At the r2SCAN+rVV10 level, a single Mo adatom on one layer of pseudomorphic Ir on Cu(111) (remark: not checked against measurements; the added element's arrangement is assumed) shows a barrier for exchange with a surface atom of 0.705 eV.